Calculated properties

rev-vdW-DF2 run on monoclinic Zn(OCN)2 (space group C2/m, #12) finished: ΔH_f = -0.6 eV per atom
r²SCAN run on monoclinic Y6Se9S2 (space group Pm, #6) finished: ΔH_f = -1.9 eV per atom
r²SCAN run on monoclinic cupric chloride (CuCl2) (space group C2/c, #15) finished: ΔH_f = -0.7 eV per atom [observed: CuCl2 (C2/m): formation enthalpy = -220.1 kJ/mol (298 K)]
r2SCAN+U+rVV10 run on monoclinic FeTcO3 (space group Cc, #9) finished: ΔH_f = -1.6 eV per atom
r2SCANh run on Tl2AgCuF6 (space group Fm-3m) finished: ΔH_f = -1.8 eV per atom
PBE run on hexagonal SrAgBi (space group P63/mmc, #194) finished: ΔH_f = -0.6 eV per atom
LDA run on monoclinic TlP6Br (space group Pc, #7) finished: ΔH_f = -0.1 eV per atom
r²SCAN run on rhombohedral BaSrRh3Au (space group R3m, #160) finished: ΔH_f = -0.4 eV per atom